Calculated properties

UAsN (P4/nmm, no. 129) was studied in r2SCAN+rVV10, where its calculated density equals 9.90 g/cc, its energy relative to competing phases equals 5 meV atom⁻¹, its cohesive energy Ec equals 5.93 eV atom⁻¹ and its density of states at the Fermi energy equals 0.83 per eV per atom.
Within DFT-PBE, Mn3CsTe4 (P2, no. 3) is found to have a calculated density of 4.43 g/cc, an energy relative to competing phases of 24 meV atom⁻¹, a cohesive energy Ec of 3.15 eV atom⁻¹ and a density of states at the Fermi energy of 0.55 per eV per atom.
FeMnS2 (Pna2_1, no. 33) was studied in DFT-r2SCAN, where its calculated density equals 3.60 g/cc, its energy relative to competing phases equals 34 meV atom⁻¹ and its cohesive energy Ec equals 4.25 eV atom⁻¹.
Within r2SCAN+rVV10, ThCI3 (C2/m, no. 12) is found to have a calculated density of 6.05 g/cc, an energy relative to competing phases of 232 meV atom⁻¹ and a cohesive energy Ec of 4.59 eV atom⁻¹.